Calculated properties

CH2C(C)CH2 adsorbed on Mo(111) by rev-vdW-DF2 => shortest bond from adsorbate C to surface Mo 2.15 Å, shortest bond from adsorbate H to surface Mo 2.06 Å, longest C-C bond length within the adsorbate 1.49 Å, longest C-H bond length within the adsorbate 1.14 Å